Calculated properties

| Crystal | Symmetry | Functional | Spin moment of La [μB] |
|---|---|---|---|
| dhcp lanthanum metal | P63/mmc | PBE+D3 | 0.00 |
| La5Ge3 | P63/mcm | vdW-DF-cx | 0.00 |